Computed values

According to DFT (PBE), AgAlB<sub>4</sub>C<sub>4</sub> (P2/m) has a ⟨d<sub>NN</sub>⟩ (Al site, 2-fold coordination) of 2.092 angstrom.